- Cu(BF4)2 [C2/m]: r²SCAN+U+rVV10 field gradient Vzz (Cu) -27.2 ×10²¹ V/m², field gradient's asymmetry (Cu) 0.31, quadrupole coupling size (Cu) 145 MHz, highest NQR line (Cu) 73.6 MHz, field gradient Vzz (B) -0.89 ×10²¹ V/m², field gradient's asymmetry (B) 0.72
- ordered Ta0.4Nb0.6 [Fmmm]: DFT (r2SCAN) interband ε2 (0.5 eV) 40, interband ε2 (0.75 eV) 12, interband ε2 (1 eV) 9.5, interband ε2 (1.25 eV) 10, interband ε2 (1.5 eV) 10, interband ε2 (2 eV) 12
- CsMnPuCl6 [P312]: hybrid DFT (HSE06) sizes of the largest moments within atomic spheres (Pu) 4.71 μB, sizes of the largest moments within atomic spheres (Mn) 4.50 μB
- C8H16LiNO [P-1]: r²SCAN+rVV10 shifted to the HSE06 gap refractive index at 589 nm (at 29° from a) 1.59, refractive index at 589 nm (at 29° from b) 1.60, refractive index at 589 nm (at 37° from c) 1.78
- Ca2Ir3O8 [C2/m]: DFT (r2SCAN) distance to the next valence band of its spin 0.04 eV
- Ba6P2N [P21/c]: r²SCAN+rVV10 gap slope with pressure 7.4 meV/GPa, computed gap slope with log volume -0.19 eV, computed least direct gap slope with log volume -0.07 eV, log moment slope with log volume 0.00, hydrostatic bulk modulus 25.1 GPa
- RhSeCl [P3m1]: r²SCAN+rVV10 quadrupole coupling size (Cl) 6.83 MHz, highest NQR line (Cl) 3.41 MHz
- Tl2U2SnSe6 [C2/m]: r²SCAN+rVV10 electrons per atom (filled shells, Tl 6s) 1.9, band centre from the Fermi level (filled shells, Tl 6s) -5.07 eV, electrons per atom (filled shells, Tl 6p) 0.9, electrons per atom (filled shells, U 6d) 2.4, electrons per atom (filled shells, U 5f) 2.9, band centre from the Fermi level (filled shells, U 5f) -1.00 eV